Simulation summary

r2SCAN run on D88 pentatitanium trisilicide(0001) finished: work function = 3.2 eV; vs experiment: Ti5Si3 (P63/mcm): work function = 3.71 eV
the study of adsorption in HSE06+D4 (starting from r2SCAN's structures) run on CaCu₃Al₂(1 1 0) (space group Cmmm) finished: adsorption energy of NH by HSE06+D4 = -0.89 eV, adsorption energy of NH2 by HSE06+D4 = -0.66 eV, adsorption energy of NH less that of NH2 by HSE06+D4 = -0.22 eV